r2SCAN-D4//PBE0-D3(BJ) predicts that the gas-phase reaction Ti(CH3)2Cp2 → Ti(CH2)Cp2 + CH4 (remark: not checked against measurements) has a reaction enthalpy at 298 K of 89.5 kJ/mol. ωB97M(2)//PBE0-D3(BJ) predicts that the gas-phase reaction PtO2 → Pt + O2 (remark: not checked against measurements; spin-orbit coupling is treated only roughly; a ground state's spin is unsure) has a reaction enthalpy at 298 K of 360.1 kJ/mol. ωB97M(2)//PBE0-D3(BJ) predicts that the gas-phase reaction SiHMe3 → SiMe2 + CH4 has a reaction enthalpy at 298 K of 221.2 kJ/mol. optB88-vdW//PBE0-D3(BJ) predicts that the gas-phase reaction SiCl3N(C(CH3)(NCH(CH3)2))(CH(CH3)2) → SiCl3NHCH(CH3)2 + CH3CH(CH3)NCCH2 (remark: not checked against measurements) has a reaction enthalpy at 298 K of 130.8 kJ/mol.